Y2Ni3IrGe4 in #115, neutral antisite Ge on the Ni sublattice (GeNi) (4-fold site), 30-atom host supercell | r2SCAN | density of states within about 0.4 eV of the Fermi level: 0.417 states/eV per atom
Pd2ZnIn in #123, neutral antisite In on the Pd sublattice (InPd), 32-atom supercell, referenced to the pure elements | PET-OMAD-S (machine-learned potential) | defect formation energy: 1.5 eV
HfPo(11-20) in #194, 3.7 Å thick film | WC | surface energy: 0.8 J/m²
K2NaBi in #194 | r2SCAN | lattice constant a: 5.717 Å | lattice constant c: 11.18 Å | density: 3.254 g/cm³ | mean distance to the nearest neighbour: 3.487 Å | shortest distance between two atoms: 3.301 Å
ordered Sn0.75Si0.25O2 in #71, neutral interstitial O (O_{i}), 36-atom supercell, referenced to the pure elements | r2SCAN | defect formation energy: 2.2 eV
Cs3RbAu2Sb2 in Pm, Se substituting for Sb (site 2 of 2), 1 in 8 | PBEsol (remark: doubtful) | net spin moment of the cell: 0.245 μB | largest spin moment on one atom: 0.015 μB
Nb10Ge7 in P-31m, neutral Ge vacancy (6-fold site), 34-atom cell, Ge-rich | r²SCAN+SOC | defect formation energy: 1.4 eV
GaI2 in C2, (100) surface, 16.5 Å film | HSE06 | ionization potential: 7.0 eV
ordered In0.5Al0.5Te(11-20) in #160, 4.1 Å thick film | HSE06 (remark: doubtful: this k-mesh is coarse for a metal) | electron affinity: 4.5 eV
PdAl4Si in #166, Al-site Ge (GeAl) (4-fold site), substitution level 1/16 | r2SCAN | lattice constant a: 4.246 Å | lattice constant c: 20.12 Å | mean distance from the doped site to its 4 nearest neighbours: 2.593 Å | change in volume per atom: 0.136 %
ScNbSi in #139, neutral Nb-site vacancy (VNb), 30-atom host supercell | r2SCAN | mean outward shift of the defect site's first shell of neighbours: -0.064 Å | largest shift of a host atom: 0.238 Å
La2Y3 in #166 | BEEF-vdW | volume: 34 Å³ per atom
VW3CN3 in #156 | LDA | density of states within about 0.4 eV of the Fermi level: 0.414 states/eV per atom
Ni2AlO4 in #141, Al-site Zn (ZnAl), substitution level 1/4 | mBEEF | density of states within about 0.4 eV of the Fermi level: 0.361 states/eV per atom | spin polarisation near the Fermi level: 99.54 % | net spin moment of the cell: 11 μB | largest spin moment on one atom: 1.321 μB
In3SbSe2 in #139, neutral Sb-site vacancy (VSb), 30-atom host supercell | MS-PBEl | density of states within about 0.4 eV of the Fermi level: 0.286 states/eV per atom
K2LiAlH6 in #225, neutral H-site vacancy (VH), 40-atom host supercell | vdW-DF2 | net spin moment of the cell: 1 μB | largest spin moment on one atom: 0.344 μB
MgPbSnS3 in #156, neutral antisite Pb on the Sn sublattice (PbSn), 24-atom supercell, referenced to the pure elements | PBEsol | defect formation energy: -0.2 eV
In3Al4P6As in #8, neutral In-site vacancy (VIn) (site 3 of 3), 42-atom host supercell | LDA (remark: doubtful: the moment doesn't fit the electron count, so bands are partly filled on this k-mesh) | net spin moment of the cell: 0.641 μB | largest spin moment on one atom: 0.184 μB
Pd13Cu3 in #38, neutral Cu-site vacancy (VCu) (next to 1 Cu and 11 Pd), supercell size: 32 atoms, chemical potential limit: Pd-rich | HSE06 (remark: doubtful: it includes the strain energy of another functional's geometry) | defect formation energy: 1.2 eV
BaSr2Ca3 in #123, neutral Ba-site vacancy (VBa), 24-atom host supercell | PBEsol | density of states within about 0.4 eV of the Fermi level: 1.491 states/eV per atom
Ba3Cr2S6 in #167, Ba-site La (LaBa), substitution level 1/12 | r2SCAN (remark: not the ground state) | lattice constant a: 11.83 Å | lattice constant c: 13.00 Å | mean distance from the doped site to its 8 nearest neighbours: 3.058 Å | change in volume per atom: -0.314 %
Pt8Ag(10-10) in #162, 8.3 Å thick film | r²SCAN+rVV10 | work function: 5.4 eV
SrPtAl2(11-20) in #166, 4.3 Å thick film | HSE06 (remark: doubtful: it includes the strain energy of another functional's geometry) | surface energy: 1.0 J/m²
NiBi2 in Pa-3 | MACE-MPA-0 (machine-learned potential) | energy of formation: 0.0 eV per atom